copper magnesium tin sulfide [#121] by HSE06 -> theoretical smallest direct gap 1.48 eV [observed: band gap = 1.6 eV]
uranium diarsenide [#225] by PBE -> theoretical density 8.94 g/cm^3, formation energy ΔE_cp relative to the most competing phases 314 meV/atom, energy of cohesion 4.42 eV per atom, density of states at the Fermi level 0.73 per eV per atom
HfFeP [#189] by r2SCAN -> E_f -0.97 eV per atom
LiTiF4 [#109] by r2SCAN+rVV10 -> maximum spin polarization of the current over all directions 0.0 %, maximum altermagnetic spin splitting 0.00 eV, average AM spin splitting 0.000 eV, altermagnetic (AM) stabilisation energy ΔE = min(E_non-AM) − min(E_AM) -14.8 meV per magnetic atom